Within DFT-r2SCAN, Ta substituting for Sc in Sc2BiSe (R-3m, #166) (1/14 substitution) is found to have a DOS within ~0.4 eV of EF of 0.426 states/eV per atom.